First-principles data

1. VTiCN [R3m]: AM05 computed VBM–CBM gap 0.00 eV
2. NiPdPtFe [Pmmm], -3% biaxial strain parallel to (010): SevenNet-l3i5 (machine-learned potential) atomic volume 13.4 Å³ per atom